Calculated properties

gaseous FeH2⁺, quartet, rearranged, cation of: iron dihydride / ωB97X-D3(BJ) / shortest Fe–H interatomic distance 1.866 angstrom / angle between two Fe–H bonds 24 °